Calculated properties

With r²SCAN+rVV10, we obtain for OH adsorbed on α-cristobalite SiO2(101) with 4.9 Cl per nm² (coverage 0.61 per nm², intact) (remark: at best metastable, as a reacted form is lower in r2SCAN+rVV10) a deformation energy of the surface of 1.31 eV, a deformation energy of the adsorbate of 0.00 eV, an interaction energy of the deformed adsorbate and surface of -1.75 eV, a nonlocal dispersion term of the adsorption energy of -0.11 eV, a zero-point energy change on adsorption of 0.15 eV and a highest harmonic wavenumber of the adsorbate of 3698 cm-1. With r²SCAN+rVV10, we obtain for BCl₃ on Si(111) terminated by one OH group per surface Si atom (coverage 0.87 per nm², intact) (remark: an idealized termination; a bond of the surface opens) a deformation energy of the surface of 2.70 eV, a deformation energy of the adsorbate of 2.26 eV, an interaction energy of the deformed adsorbate and surface of -6.01 eV, a nonlocal dispersion term of the adsorption energy of -0.33 eV, a zero-point energy change on adsorption of 0.03 eV and a highest harmonic wavenumber of the adsorbate of 1226 cm-1.